Task: estimate the PBEsol+DMFT result for MoWS4 [P-6m2].
Answer: largest screened d-shell local moment in the paramagnetic phase 0.000 μ_B and maximum short-time (τ = 0) d-shell moment 1.725 μ_B

Task: estimate the PET-OMAD-S (machine-learned potential) result for CaIrAl$_{4}$Si$_{2}$ [P4/mmm] (remark: without LO-TO splitting).
Answer: top zone-centre optical mode 456 1/cm